With r²SCAN + defect scattering theory, we obtain for Al_Sc in Sc-Al compound ScAl (space group Pm-3m, cubic) (remark: not checked against measurements; may not be converged with the cell's size) a dilute-limit defect resistivity per at.% of 8.81 μΩ cm per at.%. Calculations on the reaction Hf(MeCp)2Me(OMe) → Hf(MeCp)2(OMe)* + Me* (Hf(MeCp)2Me(OMe) = methoxo(methyl)bis(methylcyclopentadienyl)hafnium) at a full inhibitor layer of 3-hexyne (bound by hexyne → C6H9* + ½ H2; 3.4 per nm²), less one molecule per cell, on bare W(110) (1.48 nm² cell) with r²SCAN+rVV10 (remark: not checked against measurements) yield a reaction energy to the adsorbed products, relative to the separated reactants of 0.54 eV.